Simulation summary

Sr6Bi2AsN (P21/c) by r2SCAN+rVV10 -> elastic tensor component C46 2.5 GPa
BaAu2SnSeS3 (No. 1) by r2SCAN+rVV10 -> elastic tensor component C11 49.8 GPa, elastic tensor component C12 25.5 GPa, elastic tensor component C13 29.5 GPa, elastic tensor component C22 46.3 GPa, elastic tensor component C23 28.1 GPa, elastic tensor component C33 56.1 GPa
Nb8Ge (Fmmm) by r2SCAN meta-GGA -> elastic tensor component C44 56.5 GPa, elastic tensor component C55 30.7 GPa, elastic tensor component C66 52.8 GPa
CaCoPN (No. 129) by r2SCAN meta-GGA -> elastic tensor component C11 250 GPa, elastic tensor component C12 104 GPa, elastic tensor component C13 76.7 GPa, elastic tensor component C33 300 GPa, elastic tensor component C44 78.8 GPa, elastic tensor component C66 121 GPa
WTeBr9 (P21/m) by r2SCAN+U+rVV10 -> elastic tensor component C11 22.7 GPa, elastic tensor component C12 6.0 GPa, elastic tensor component C13 5.0 GPa, elastic tensor component C22 23.6 GPa, elastic tensor component C23 5.0 GPa, elastic tensor component C33 29.0 GPa
Sr4FeMoO8 (C2/m) by r2SCAN+U -> elastic tensor component C44 66.3 GPa, elastic tensor component C55 86.4 GPa, elastic tensor component C66 66.5 GPa, elastic tensor component C15 3.1 GPa, elastic tensor component C25 -3.0 GPa, elastic tensor component C35 3.8 GPa
CaMn2O6 (No. 12) by r2SCAN+U -> elastic tensor component C11 232 GPa, elastic tensor component C12 104 GPa, elastic tensor component C13 67.8 GPa, elastic tensor component C22 222 GPa, elastic tensor component C23 80.1 GPa, elastic tensor component C33 142 GPa
MgPt7Sb2 (No. 139) by r2SCAN meta-GGA -> elastic tensor component C11 240 GPa, elastic tensor component C12 160 GPa, elastic tensor component C13 149 GPa, elastic tensor component C33 239 GPa, elastic tensor component C44 67.8 GPa, elastic tensor component C66 109 GPa
TiO (No. 1) by r2SCAN+U -> elastic tensor component C24 -7.8 GPa, elastic tensor component C25 1.3 GPa, elastic tensor component C26 -2.4 GPa, elastic tensor component C34 8.3 GPa, elastic tensor component C35 -27.6 GPa, elastic tensor component C36 -11.7 GPa
Ti6NiIn2 (No. 189) by r2SCAN meta-GGA -> elastic tensor component C11 179 GPa, elastic tensor component C12 90.5 GPa, elastic tensor component C13 71.1 GPa, elastic tensor component C33 175 GPa, elastic tensor component C44 62.3 GPa
PuB4 (No. 127) by r2SCAN meta-GGA -> elastic tensor component C11 455 GPa, elastic tensor component C12 66.8 GPa, elastic tensor component C13 33.5 GPa, elastic tensor component C33 441 GPa, elastic tensor component C44 145 GPa, elastic tensor component C66 162 GPa
La4SiAsSe2 (No. 10) by r2SCAN+rVV10 -> elastic tensor component C46 20.6 GPa
Pt2InSi2 (No. 12) by r2SCAN meta-GGA -> elastic tensor component C46 -13.2 GPa
BaAg2GeF8 (P2/m) by r2SCAN meta-GGA -> elastic tensor component C44 8.7 GPa, elastic tensor component C55 8.7 GPa, elastic tensor component C66 6.3 GPa, elastic tensor component C15 -8.9 GPa, elastic tensor component C25 -3.2 GPa, elastic tensor component C35 -12.1 GPa
MgPtF6 (C2/m) by r2SCAN+rVV10 -> elastic tensor component C46 3.8 GPa
Y2Ru2Ir3B4 (No. 69) by r2SCAN meta-GGA -> elastic tensor component C44 95.8 GPa, elastic tensor component C55 113 GPa, elastic tensor component C66 101 GPa